Simulation summary

[VO(OH)<sub>3</sub>(H<sub>2</sub>O)]⁻ anion in water, trigonal bipyramidal, doublet | B3LYP-D4/C-PCM with 12 explicit outer waters | mean V–oxo bond distance 1.629 Å | ⟨r(V–O<sub>OH</sub>)⟩ 1.932 Å | mean V–O(aqua) distance 2.090 Å | average number of hydrogen bonds donated to outer-sphere water molecules 5 | mean number of H-bonds accepted by the solute from the outer waters 7